We ran SCAN on ZnAl$_{2}$Te$_{4}$ in P$\bar{4}$2m, tetragonal and found that its theoretical smallest valence-to-conduction band gap at the same k-point is 1.958 eV.